Simulation summary

Within PBE+D3(BJ), gray arsenic (space group R$\bar{3}$m, No. 166) is found to have a lowest optical phonon at the zone centre (negative if imaginary) of 165.2 cm⁻¹.
layered hexagonal aluminum nitride (+1.5% biaxial (10$\bar{1}$0) strain at constant perpendicular cell length) was studied in r2SCAN, where its lowest optical phonon at the zone centre (negative if imaginary) equals 170.2 cm⁻¹, its mean electronic relative permittivity equals 4.366 and its long-wavelength refractive index (mean over directions) equals 2.090. In the lab, unstrained AlN (P63mc) shows an electronic permittivity of 4.6 and a refractive index of 2.1 (infrared).
CdGaS2Cl (space group P2/m) was studied in MACE-MPA-0 (machine-learned potential), where its lowest optical phonon at the zone centre (negative if imaginary) equals -32.99 cm⁻¹.
orthorhombic Hf$_2$KLaO$_6$ (space group Pmm2, No. 25) was studied in PET-OMat-S (machine-learned potential), where its lowest optical phonon at the zone centre (negative if imaginary) equals 39.65 cm⁻¹.
Within PET-OMat-S (machine-learned potential), hexagonal LiPSr (space group P$\bar{6}$2m, No. 189) is found to have a lowest optical phonon at the zone centre (negative if imaginary) of 96.15 cm⁻¹.
Within MACE-MPA-0+D3(BJ) (machine-learned potential), monoclinic As$_4$OSe$_4$Te (space group Cm, No. 8) is found to have a lowest optical phonon at the zone centre (negative if imaginary) of -135.4 cm⁻¹.
rhombohedral AlO$_6$ScY$_2$ (space group R3, No. 146) was studied in PBE, where its lowest optical phonon at the zone centre (negative if imaginary) equals 151.9 cm⁻¹.
Within SCAN, fluorite-type CoSi2 (space group Fm-3m) (at 3 GPa) is found to have a lowest optical phonon at the zone centre (negative if imaginary) of 336.3 cm⁻¹.